DFT results

Within r²SCAN+rVV10 with independent particles and r²SCAN+rVV10's gap, orthorhombic indium monosulfide is found to have an electronic contribution to the relative permittivity at the independent-particle level of 8.79 and a polarization-dependent absorption edge shift of 0.36 eV. CsCuO2 (Cmcm, #63) was studied in an independent-particle absorption spectrum (r²SCAN, shifted to HSE06's gap), where its electronic contribution to the relative permittivity at the independent-particle level equals 3.46, its zero-frequency birefringence at the independent-particle level equals 0.486, its static refractive index in the independent-particle approximation equals 1.86, its Abbe coefficient equals 14.3, its polarization-dependent absorption edge shift equals 0.18 eV and its calculated optical absorption edge minus bandgap equals 0.41 eV. Within r²SCAN with independent particles and G0W0's gap, Te2Se (C2, #5) is found to have an electronic contribution to the relative permittivity at the independent-particle level of 21.30, a polarization-dependent absorption edge shift of 0.26 eV and a theoretical maximum solar cell efficiency for a film 500 nm thick of 25.3 %. Within r²SCAN with independent particles and HSE06's gap, stibiocolumbite (NbSbO4) is found to have an electronic contribution to the relative permittivity at the independent-particle level of 5.33, an Abbe coefficient of 17.5, a polarization-dependent absorption edge shift of 0.06 eV and an α(589 nm) of 0.00 per μm.